[DFT (PBEsol)] TiPtZn (space group Cmcm): ΔEf = -0.72 eV per atom
[rSCAN] AuCu (space group Pm-3m): ΔEf = -0.05 eV per atom; vs measured: AuCu (phase not stated): formation enthalpy = -4.46 kcal/mol (298.15 K)
[vdW-DF2] BaAgGa3 (space group I-4m2): ΔEf = -0.42 eV per atom
[DFT-LDA] InAl2PBi2 (space group P3m1): ΔEf = 0.04 eV per atom
[HSE06 hybrid DFT] CsVAs2 (space group Fd-3m): ΔEf = -0.33 eV per atom
[SevenNet-0 (machine-learned potential)] Y2BiSbTe6 (space group Pm): ΔEf = -0.77 eV per atom
[PET-OMat-S (machine-learned potential)] CsGaBr3 (space group C2/m): ΔEf = -1.42 eV per atom
[BEEF-vdW] Cu2In2TeS3 (space group C2): ΔEf = -0.45 eV per atom